Simulation summary

r2SCAN gives Li4Br2IClF4 [Amm2, orthorhombic] an electron band mass of 2.05 mₑ.
r2SCAN gives K3RbGe2As4 [Cm, monoclinic] (+2% uniaxial strain along [100], other dimensions held) a lowest Γ-point phonon frequency excluding acoustic modes (imaginary reported as negative) of 59.36 cm-1.
optB86b-vdW predicts that Ga2Al2Te3Se3 [Cm, monoclinic] (remark: doubtful) has an electron band mass of 0.34 mₑ.
HSE06 gives ordered Mg0.2Cd0.8S [R3m, rhombohedral] (-1.2% biaxial strain in the (11-20) plane) (remark: without LO-TO splitting) a maximum zone-center phonon frequency (no LO-TO splitting) of 378 cm-1.